Computed values

When Sc3ZnC (space group #221) is calculated with MS2, the density of states within about 0.4 eV of the Fermi level is 0.872 states/eV per atom.

When Hf2Ti2In (space group #71) is calculated with r²SCAN, the density of states within about 0.4 eV of the Fermi level is 0.989 states/eV per atom, the highest zone-centre vibration of the computed cell is 260.6 cm⁻¹ and the energy of mixing from Ti4In and Hf4In in the Immm structure is -1.088 meV/atom.

When Ti6Cu2RuZn3 (space group Cmmm) is calculated with AM05, the density of states within about 0.4 eV of the Fermi level is 0.893 states/eV per atom.

We ran LDA on BaCuGe3 (space group #42) and found that its density of states within about 0.4 eV of the Fermi level is 0.239 states/eV per atom.

We ran r2SCAN+D3(BJ)-ATM on ordered TiS1.25Te0.75 (space group #156) and found that its density of states within about 0.4 eV of the Fermi level is 0.461 states/eV per atom.

We ran PBEsol on VMo (space group #221) (1/1 SL) and found that its density of states within about 0.4 eV of the Fermi level is 0.815 states/eV per atom, its shear modulus (Hill average) is 75.67 GPa, its Young's modulus (Hill average) is 205.7 GPa, its Drude plasma energy (mean over directions) is 8.027 eV, its resistivity times mean free path, ρλ (mean over directions) is 5.964 10⁻¹⁶ Ω m² and its Poisson's ratio (Hill average) is 0.359.

When Rh2InSn3 (space group #42) is calculated with BEEF-vdW, the density of states within about 0.4 eV of the Fermi level is 0.483 states/eV per atom and the energy of mixing from RhSn2 and RhIn2 in the I4/mcm structure is -3.939 meV/atom.

When Ti3V3C2N4 (space group #156) is calculated with r2SCAN+SOC, the density of states within about 0.4 eV of the Fermi level is 0.464 states/eV per atom.